Computed values

BaCo2Cu (space group Cm) / PBEsol / volume: 19.3 Å³/atom
TiTaMg2 (space group P4/mmm) / r2SCAN+rVV10 / volume: 19.0 Å³/atom
SrMgAg5 (space group I-4m2), uniaxial strain ∥ [001]: +1.5% / PET-OMAD-S (machine-learned potential) / volume: 20.0 Å³/atom
TaZr2CN2 (space group I4mm) / PBEsol / volume: 11.6 Å³/atom
Cs2TaOCl5 (space group I4mm) / HSE06 / volume: 31.8 Å³/atom
Rh2CdIn3 (space group Fmmm) / HSE06 / volume: 21.0 Å³/atom
Ga4SeS5 (space group Cm) / MACE-MPA-0+D3(BJ) (machine-learned potential) / volume: 20.6 Å³/atom
elemental nitrogen (space group C2/c), uniaxial strain ∥ [001]: +1% / PET-OMAD-S+D3(BJ) (machine-learned potential) (remark: doubtful: it relaxed to a cell whose proportions differ from the given one's by over 8%) / volume: 23.6 Å³/atom
BiSb3Te6 (space group Pm) / r2SCAN+D4 / volume: 33.7 Å³/atom
MgZnO2 (space group Cmmm), -0.75% biaxial strain in the (001) plane / r2SCAN / volume: 12.3 Å³/atom
ScGaAl2N4 (space group P3m1), at p = 3 GPa / r2SCAN / volume: 11.5 Å³/atom
SrPbSO6 (space group P312) / HSE06 / volume: 13.3 Å³/atom